Computed values

Formula	Symmetry	Method	Remark	Formation energy [eV per atom]
GeSiZr<sub>6</sub>	P-6m2	vdW-DF3-opt2	doubtful: it includes the strain energy of another functional's geometry	-0.4
CCr<sub>2</sub>PtW	P4/mmm	r2SCAN	-	-0.1
S<sub>7</sub>Sn<sub>3</sub>TeW	Pm	SevenNet-0 (machine-learned potential)	doubtful: it includes the strain energy of another functional's geometry	-0.4
CaMn<sub>2</sub>NbO<sub>6</sub>	P1	HSE06	-	-2.5